First-principles data

Crystal	Space group	Functional	Result
yttrium gallium germanide YGaGe	P3m1, No. 156	r²SCAN	electron occupation of the 4s subshell per germanium atom 1.2; centre of gravity of the occupied Ge 4s states with respect to the Fermi energy -9.70 eV; electron occupation of the 4p subshell per germanium atom 2.9; centre of gravity of the occupied Ge 4p states with respect to the Fermi energy -3.83 eV
intermetallic Mg₅In₁₂Sn₂	C2/m, No. 12	r²SCAN	electron occupation of the 5p subshell per tin atom 2.5; centre of gravity of the occupied Sn 5p states with respect to the Fermi energy -3.03 eV
intermetallic VZn	P4/mmm, No. 123	r²SCAN	electron occupation of the 3d subshell per vanadium atom 4.2; centre of gravity of the occupied V 3d states with respect to the Fermi energy -1.36 eV; electron occupation of the 3d subshell per zinc atom 9.9; centre of gravity of the occupied Zn 3d states with respect to the Fermi energy -7.18 eV
ordered SnSe₀.₇₅S₀.₂₅	P2/c, No. 13	r²SCAN+rVV10	electron occupation of the 5s subshell per tin atom 1.9; centre of gravity of the occupied Sn 5s states with respect to the Fermi energy -6.40 eV; electron occupation of the 5p subshell per tin atom 1.7; electron occupation of the 4p subshell per selenium atom 4.5; centre of gravity of the occupied Se 4p states with respect to the Fermi energy -3.72 eV; electron occupation of the 3p subshell per sulfur atom 4.6
manganese uranium selenide MnUSe₄	P2/m, No. 10	r²SCAN+rVV10	electron occupation of the 3d subshell per manganese atom 5.3; centre of gravity of the occupied Mn 3d states with respect to the Fermi energy -3.45 eV; electron occupation of the 6d subshell per uranium atom 2.7; electron occupation of the 5f subshell per uranium atom 2.8; centre of gravity of the occupied U 5f states with respect to the Fermi energy -1.12 eV; electron occupation of the 4p subshell per selenium atom 4.4
Y3Mg2Cu7	R-3m	r²SCAN	electron occupation of the 4d subshell per yttrium atom 2.4; centre of gravity of the occupied Y 4d states with respect to the Fermi energy -2.04 eV; electron occupation of the 3d subshell per copper atom 9.7; centre of gravity of the occupied Cu 3d states with respect to the Fermi energy -3.11 eV
Sr5Bi2Sb2	Cmce	r²SCAN+rVV10	electron occupation of the 5p subshell per antimony atom 4.4; occupied Sb 5p band centre relative to the VBM -2.49 eV
Sr2BiInO6	Pn-3	r²SCAN	electron occupation of the 6s subshell per bismuth atom 0.9; occupied Bi 6s band centre relative to the VBM -8.45 eV; electron occupation of the 6p subshell per bismuth atom 1.1; occupied Bi 6p band centre relative to the VBM -3.75 eV; electron occupation of the 5s subshell per indium atom 0.5; occupied In 5s band centre relative to the VBM -5.23 eV
Aurivillius-phase Bi₂O₉W₂	Pbcn, No. 60	r²SCAN	electron occupation of the 6s subshell per bismuth atom 1.8; occupied Bi 6s band centre relative to the VBM -7.86 eV; electron occupation of the 6p subshell per bismuth atom 1.3; occupied Bi 6p band centre relative to the VBM -3.27 eV; electron occupation of the 5d subshell per tungsten atom 3.1; occupied W 5d band centre relative to the VBM -4.45 eV
lanthanum rhodium iridium germanide La₂Rh₃IrGe₄	P-4m2, No. 115	r²SCAN	electron occupation of the 5d subshell per lanthanum atom 2.1; centre of gravity of the occupied La 5d states with respect to the Fermi energy -2.91 eV; electron occupation of the 4f subshell per lanthanum atom 0.2; centre of gravity of the occupied La 4f states with respect to the Fermi energy -2.17 eV; electron occupation of the 4d subshell per rhodium atom 8.3; centre of gravity of the occupied Rh 4d states with respect to the Fermi energy -3.12 eV
rubidium uranium plutonium telluride Rb₂U₂PuTe₆	C2/m, No. 12	r²SCAN+rVV10	electron occupation of the 4p subshell per rubidium atom 6.0; occupied Rb 4p band centre relative to the VBM -11.77 eV; electron occupation of the 6d subshell per uranium atom 2.2; electron occupation of the 5f subshell per uranium atom 3.0; occupied U 5f band centre relative to the VBM -0.56 eV; electron occupation of the 6d subshell per plutonium atom 2.1
Ni13Ga3Ge6	P3121	r²SCAN	electron occupation of the 3d subshell per nickel atom 8.9; centre of gravity of the occupied Ni 3d states with respect to the Fermi energy -2.23 eV; electron occupation of the 4s subshell per gallium atom 1.2; centre of gravity of the occupied Ga 4s states with respect to the Fermi energy -7.44 eV; electron occupation of the 4p subshell per gallium atom 2.4; centre of gravity of the occupied Ga 4p states with respect to the Fermi energy -4.58 eV
Ba2YbTaO6	Fm-3m	r²SCAN	electron occupation of the 5d subshell per tantalum atom 2.4; occupied Ta 5d band centre relative to the VBM -3.82 eV; electron occupation of the 2p subshell per oxygen atom 5.1; occupied O 2p band centre relative to the VBM -2.36 eV
intermetallic Sc₅In₂Bi	I4/mcm, No. 140	r²SCAN	electron occupation of the 3d subshell per scandium atom 1.8; centre of gravity of the occupied Sc 3d states with respect to the Fermi energy -1.44 eV; electron occupation of the 5s subshell per indium atom 1.3; centre of gravity of the occupied In 5s states with respect to the Fermi energy -5.93 eV; electron occupation of the 5p subshell per indium atom 2.7; centre of gravity of the occupied In 5p states with respect to the Fermi energy -2.05 eV
scandium iridium silicide Sc₂IrSi	P2₁/m, No. 11	r²SCAN	electron occupation of the 3d subshell per scandium atom 1.9; centre of gravity of the occupied Sc 3d states with respect to the Fermi energy -2.11 eV; electron occupation of the 5d subshell per iridium atom 8.1; centre of gravity of the occupied Ir 5d states with respect to the Fermi energy -2.91 eV; electron occupation of the 3p subshell per silicon atom 3.2; centre of gravity of the occupied Si 3p states with respect to the Fermi energy -3.05 eV
intermetallic CaAgBi	P6₃mc, No. 186	r²SCAN+rVV10	electron occupation of the 4d subshell per silver atom 9.9; occupied Ag 4d band centre relative to the VBM -5.60 eV; electron occupation of the 6s subshell per bismuth atom 1.8; occupied Bi 6s band centre relative to the VBM -11.69 eV; electron occupation of the 6p subshell per bismuth atom 4.5; occupied Bi 6p band centre relative to the VBM -2.98 eV
potassium cadmium bromide K₂Cd₃Br₈	C2/m, No. 12	r²SCAN+rVV10	electron occupation of the 3p subshell per potassium atom 6.0; occupied K 3p band centre relative to the VBM -11.82 eV; electron occupation of the 4d subshell per cadmium atom 10; occupied Cd 4d band centre relative to the VBM -6.89 eV; electron occupation of the 4p subshell per bromine atom 5.7; occupied Br 4p band centre relative to the VBM -1.15 eV
C₁₂H₁₂Br₂N₈	C2/c, No. 15	r²SCAN+rVV10	electron occupation of the 4p subshell per bromine atom 5.1; occupied Br 4p band centre relative to the VBM -1.77 eV
C12H8CuN2O4	C2/c	r²SCAN+rVV10	electron occupation of the 2p subshell per nitrogen atom 3.5; occupied N 2p band centre relative to the VBM -5.35 eV; electron occupation of the 1s subshell per hydrogen atom 0.7; occupied H 1s band centre relative to the VBM -6.28 eV; electron occupation of the 3d subshell per copper atom 9.3; occupied Cu 3d band centre relative to the VBM -2.19 eV
ordered In₀.₅Al₀.₅N	Pmc2₁, No. 26	r²SCAN	electron occupation of the 5s subshell per indium atom 0.7; occupied In 5s band centre relative to the VBM -5.54 eV; electron occupation of the 5p subshell per indium atom 1.0; occupied In 5p band centre relative to the VBM -2.73 eV; electron occupation of the 3p subshell per aluminum atom 0.8; occupied Al 3p band centre relative to the VBM -3.25 eV
rubidium mercury zinc chloride RbHgZnCl₅	C2/c, No. 15	r²SCAN+rVV10	electron occupation of the 4p subshell per rubidium atom 6.0; occupied Rb 4p band centre relative to the VBM -8.46 eV; electron occupation of the 5d subshell per mercury atom 10; occupied Hg 5d band centre relative to the VBM -5.21 eV; electron occupation of the 3d subshell per zinc atom 10; occupied Zn 3d band centre relative to the VBM -4.94 eV
yttrium indium nitride Y₉In₃N₂	P-3m1, No. 164	r²SCAN	electron occupation of the 2p subshell per nitrogen atom 4.1; centre of gravity of the occupied N 2p states with respect to the Fermi energy -4.20 eV
Sc4PtAg2In	R-3m	r²SCAN	electron occupation of the 3d subshell per scandium atom 1.8; centre of gravity of the occupied Sc 3d states with respect to the Fermi energy -2.04 eV; electron occupation of the 5d subshell per platinum atom 9.0; centre of gravity of the occupied Pt 5d states with respect to the Fermi energy -3.81 eV; electron occupation of the 4d subshell per silver atom 9.7; centre of gravity of the occupied Ag 4d states with respect to the Fermi energy -5.42 eV
AuO₆SrTe	C2, No. 5	r²SCAN	electron occupation of the 2p subshell per oxygen atom 5.0; occupied O 2p band centre relative to the VBM -3.27 eV